First-principles data

Crystal, Symmetry, Method, Spin moment of Lu [μB], Spin moment of Co [μB]
Co3Lu, "R-3m, no. 166", MS2, 0.09, 0.78